a-Si3N4 with 4.3 NH2/nm² and 4.3 NH/nm², inhibitor layer of chlorotrimethylsilane (bound by SiMe3Cl + H* → SiC3H9* + HCl), 1.16 nm² cell by ωB97M-V//r2SCAN+rVV10 (remark: r2SCAN+rVV10 missed its lab check on layers' densities and losses; one patch of a glass that a learned potential made; the full layer is unfavourable at 200 °C and 100 Pa; the slab has a lower form; this layer may not form) => coverage at saturation, defined by site exhaustion or by further molecules gaining over 0.5 eV less than the first 2.6 molecules per nm²
interstitial O near the a-Al2O3/a-InGa3Zn2O8 interface, 2.9 Å into the amorphous Al2O3 from interface 2, bonded to 4 Al at charge +2, bonded to 3 Al at charge -2 by HSE06 (remark: one site in one model) => net spin moment, q = 0 0.00 Bohr magnetons, distance from the O atom to its nearest bonded neighbour, O, charge state 0 1.419 angstrom, IAO-based partial atomic charge on O at total charge 0 -0.43 e
lone lithium atom on a free-standing one-layer 1H-MoTe2 membrane with one vacant Te column (two Te atoms missing) by RPBE on r2SCAN+rVV10 geometries (remark: not checked against measurements) => ΔE‡ for passage through the sheet, relative to the landing site 1.55 eV
Si DB with N_2O backbonding near the Si2N2O/Si(001) interface, 3.4 Å into the amorphous Si2N2O from interface 2, total charge 0, reaction: Si• + NH3 → Si-NH2 + H by r²SCAN (remark: one path at one site in one model; the bonds that change differ from those named; the released atom ends up bonded, not free; not checked against measurements) => apparent activation energy relative to the separated neutral dangling bond and gas-phase NH3 1.58 eV, final-state energy, EFS, with the bare neutral dangling bond and NH3 in the gas phase as the energy zero 0.30 eV
Pca2₁ Hf0.5Zr0.5O2 with 9.38% Sr on cation sites, compensated by vacancies on 4.69% of O sites, stress-free, one quasi-random Zr15Hf14Sr3O61 cell, uniform polarization reversal through the tetragonal structure by r2SCAN+rVV10 (remark: not checked against measurements; the tetragonal structure is distorted; the reversed state isn't stable) => Eb to reach the tetragonal phase 22.2 meV per formula unit
short-circuited Cu/o-Hf0.5Zr0.5O2/Cu heterostructure (polar Pca2_1 phase, all layers (001)-oriented), 8 cation planes thick, ordered alloy, fcc Cu strained to fit the film, abrupt single-domain model, polarization counted from cubic fluorite by PBEsol on r2SCAN+rVV10 geometries (remark: the same calculation in HSE06 missed its lab check) => electron SBH at the interface on the tail side of the polarization vector 1.64 eV, conduction-band offset from the electrode Fermi level (P toward the interface) 1.68 eV, Φp (P pointing away from the interface) 2.39 eV, hole barrier height for polarization directed toward the interface 2.35 eV
gaseous ZnMe(NC4H8), name: methyl(pyrrolidino)zinc by ωB97X-D3(BJ) => Zn–C interatomic distance (central atom to ligand) 1.931 angstrom, zinc–nitrogen distance 1.812 angstrom, angle subtended at Zn by C and N 179 degrees
the fourth intermediate in the aqueous cleavage of the Si-N bond of SiF3-NHSiH3 (a cluster model of silicon nitride) by NH2O⁻, 3 further explicit waters, etchant at 1 mol/L, associative path; at this point: adduct by B3LYP-D4/C-PCM => Si(central)–N(leaving) bond length 1.838 angstrom
α-quartz silicon dioxide in P3221, V_Si–F_O center, in its lowest form at each charge by HSE06 (remark: not checked against measurements) => (−/0) level relative to the valence band maximum 3.60 eV
Al in Fm-3m, Ti on Al's site at the coherent twin boundary on (111), relative to its site in the bulk by RPBE on rescaled r2SCAN geometries (VASP) (remark: not checked against measurements; the reference site may not be converged) => relative energy of the site with local hexagonal stacking at a distance of 0.0 Å from the middle of the fault -0.008 eV, site energy at 2.3 Å from the fault center (cubic stacking) 0.085 eV
an isolated pair of neutral Ca and As atoms, lowest electronic state found, classical scattering by the repulsive part of the potential, Ca striking As at rest, by laboratory energy by scalar-relativistic r2SCAN (remark: not checked against measurements) => elastic stopping cross section at 153 eV 272 eV Å², elastic stopping cross section at 460 eV 481 eV Å², elastic stopping cross section at 1535 eV 783 eV Å², elastic stopping cross section at 4605 eV 1160 eV Å²
splitting of the silicon model compound SiH2(OH)-SiH(SiH3)2 at the Si-Si bond by the OH⁻ anion in water, 3 further explicit waters, etchant at 1 mol/L, direct path with no adduct by ωB97M-V/C-PCM//B3LYP-D4 (remark: this method missed its lab check) => Δ‡G at 25 °C (greatest increase from the reactants or any preceding local minimum) 68.3 kJ/mol, base-10 logarithm of the per-bond Eyring rate in s⁻¹ at 25 °C and an etchant concentration of 1 mol L⁻¹ 0.8
Ni2Al3 in P-3m1, antisite disorder, long-range order parameter 0.90, where 1 is ordered and 0 random by PBEsol => crystallographic density Dx 4.85 g/cm^3, volume dilatation referred to a perfect lattice of as many sites (uncertain by no less than 0.5 percentage points) 1.0 %
amorphous phase of In-Ga-Zn-O with 1:3:2 cation stoichiometry, O atom (bonded to 1 In, 1 Ga and 1 Zn; 2.98 Å from the defect) at an O vacancy (charge +2; the missing O was bonded to 3 Ga; nearest metals Ga at 2.3 Å, Ga at 2.6 Å, Ga at 2.8 Å, Ga at 2.8 Å and Zn at 2.9 Å) by LAK on r2SCAN geometries (remark: such values missed their lab check; a learned potential made the glass) => oxygen-17 quadrupolar coupling C_Q 5.00 MHz
a-Ga2O3 with interstitial O, charge -1, with O bonded to Ga at 1.87 Å, Ga at 1.98 Å by r²SCAN (remark: a learned potential made the glass) => net atomic charge of that O from Bader analysis -0.87 e
H interstitial near the interfaces of Hf0.5Zr0.5O2 on SiO2 on Si(001), 2.8 Å into the amorphous SiO2 from interface 3, the second interface of SiO2 with Hf0.5Zr0.5O2, bonded to 1 O at charge +1, bonded to 1 Hf at charge -1, Fermi level at the VBM of Si, against H2 molecules by HISS (remark: one site in one model; not checked against measurements) => formation energy, charge state +1 -0.31 eV, formation energy, charge state -1 1.48 eV